Computed values

bare Cu(111) versus methylated amorphous SiO2 (a model of SiOCH), with 2.8 Si-CH3 and 1.4 OH per nm², initial uptake of bis(cyclopentadienyl)ruthenium after the inhibitor 3-hexyne (100 Pa; a full layer wherever it stays), precursor at 10 Pa by transition-state theory on optB88-vdW//r²SCAN+rVV10 (no better than guessing on published processes) (remark: r2SCAN+rVV10 missed its lab check on sticking probabilities; first steps on ideal surfaces, not a film's selectivity; one patch of a glass that a learned potential made; the slab may have a lower form; this approach missed its lab check on selectivity; uptake on Cu(111) is rough; uptake on SiOCH may be too low) → log10 of the uptake rate on Cu(111) over that on SiOCH (150 °C) 11.2, log10 of the uptake rate on Cu(111) over that on SiOCH (250 °C) 8.3, log10 of the uptake rate on Cu(111) over that on SiOCH (350 °C) 6.5